Calculated properties

| Compound | System | Method | Remark | Hf–Cl distance between the reacting atoms in the transition state [Å] | Cl–W distance between the reacting atoms in the transition state [Å] |
|---|---|---|---|---|---|
| bare W(110) slab | reaction HfCl4 → HfCl3* + Cl* at a full inhibitor layer of imidazole (bound by imidazole → C3H3N2* + ½ H2; 6.1 per nm²), less one molecule per cell,, in-plane cell area 1.48 nm² | r2SCAN+rVV10 | an unconfirmed saddle; the inhibitors move aside, over an unknown barrier | 3.05 | 2.63 |